VCrPt2 [P4/mmm], double counting: fixed, kelvin: 600
functional: PBEsol+DMFT at 600 K with a fixed double counting, paramagnetic
paramagnet's gap by DMFT: 0.0 eV
paramagnet's largest lasting local moment along one axis by DMFT: 3.1 μB
largest instantaneous local moment along one axis by DMFT: 3.48 μB

Re2B [I4/mcm]
functional: r²SCAN
density: 18.46 g/cm³
cohesive energy: 7.29 eV/atom
states at Fermi level: 0.382 per eV per atom

Rh5Be4Ge [Cmmm]
functional: r²SCAN
magnetic moment: 0.00 μB per atom

NiPdSi [P4/nmm], no spin
functional: r²SCAN
shear modulus: 76 GPa
Young's modulus: 204 GPa

Ge2PoO6 [C2/c], no spin
functional: r²SCAN+rVV10
formation energy: -1.61 eV per atom

ScB12 [Fm-3m]
functional: PBE
density: 2.85 g/cm³
energy above competing phases: -18 meV/atom
cohesive energy: 6.30 eV/atom
states at Fermi level: 0.08 per eV per atom
experiment: density = 2.836 g/cm³ (cubic, X-ray density)

cubic Be3Ni20B6 [Fm-3m], substrate: Si(001)
functional: r²SCAN
strain at the best simple match to Si(001): 6.3 %
strain at the best match to Si(001) that keeps its symmetry: 6.3 %
strain at the best simple match to Si(001) that keeps its symmetry: 6.3 %

cubic ZnF2 [Fd-3m]
functional: PBE
density: 1.98 g/cm³
cohesive energy: 3.34 eV/atom
experiment: ZnF2 (P42/mnm): cohesive energy = 244.8 kcal/mol (298 K, atomization enthalpy); ZnF2 (phase not stated): density = 4.95 g/cm³ (tetragonal)

YBiCr2O8 [F222]
functional: r²SCAN+U
largest atomic moment: 0.83 μB
magnetisation: 0.14 T
lead of parallel spins over the best other order: 7 meV per magnetic atom

YAl2Ge [P4/mmm]
functional: r²SCAN
density: 4.61 g/cm³
energy above competing phases: 133 meV/atom
cohesive energy: 4.21 eV/atom
states at Fermi level: 0.33 per eV per atom

orthorhombic Cd2LuF7 [Aem2]
functional: r²SCAN
formation energy: -3.22 eV per atom

rhombohedral Ti3CuS6 [R-3]
functional: r²SCAN
volume: 17.7 Å³ per atom

monoclinic NaSbS2 [C2/c]
functional: r²SCAN+rVV10
magnetic moment: 0.00 μB per atom

monoclinic AlCoGd2O6 [P2_1/c]
functional: PBE
volume: 10.7 Å³ per atom

cubic GaSc3 [Pm-3m]
functional: PBE
largest atomic moment: 0.32 μB
magnetisation: 0.18 T
size of the spin polarisation at Fermi level: 43 %
lead of parallel spins over the best other order: 6.4 meV per magnetic atom

tetragonal Mn2BaS2 [I4/mmm]
functional: PBE
volume: 18.7 Å³ per atom

AcNbO4 [I41/amd]
functional: HSE06
magnetic moment: 0.00 μB per atom

cubic Co4CuLiO8 [F-43m]
functional: r²SCAN
formation energy: -1.36 eV per atom

monoclinic CrMnF4 [C2/m]
functional: r²SCAN
magnetic moment: 0.17 μB per atom

cubic Sr4GeSb4 [P-43n]
functional: r²SCAN
density: 4.77 g/cm³
energy above competing phases: 19 meV/atom
cohesive energy: 3.38 eV/atom

hexagonal BeLiSb [P6_3mc]
functional: HSEsol
magnetic moment: 0.00 μB per atom

Ni4CoO5 [I4/m]
functional: r²SCAN+U
formation energy: -1.23 eV per atom

rhombohedral VKBr3 [R-3c]
functional: r²SCAN+U+rVV10
volume: 28.1 Å³ per atom

BaNi2Ga2 [Cmcm]
functional: r²SCAN
volume: 21.1 Å³ per atom